Compound, Symmetry, Case, Theory, Electron affinity (EA) [eV]
SnGeSi4, Imm2, "(010) surface, 8.1 Å film, hydrogen-capped", PBE, 3.62